Computed values

crystal & system & functional & remark & d$_{min}$(O–Zn) [angstrom] & length of the longest oxygen–zinc bond [angstrom] & bond length between surface O and adsorbate Ta [angstrom] \\
\hline
fluorinated hexagonal (wurtzite) ZnO(10-10) with a surface F density of 11.9 nm⁻² & surface O atom (bonded to 2 Zn, and to Ta of the adsorbate; 1.4 Å below the adsorbate-free surface's top heavy atom) beside reacted TaCl5 (split into Cl4Ta (on F, O and Zn) and Cl (on Zn)), surface coverage 0.75 nm⁻² & r2SCAN+rVV10 & the surface is metastable, as it has a lower form; other products may be lower & 2.01 & 2.05 & 1.87 \\